Q: What does r2SCAN meta-GGA give for Ga-site Al (Al$_{Ga}$) (8-fold site) in CaRhGa$_3$ (space group I4mm, No. 107) (1 of 15 replaced)?
A: The density of states within about 0.4 eV of the Fermi level is 0.447 states/eV per atom.

Q: What does HSE06 hybrid DFT give for the (110) surface of CaNiIn4 (space group Cmcm) (4.2 Å film) (remark: doubtful: it includes the strain energy of another functional's geometry)?
A: The surface energy is 0.88 J/m².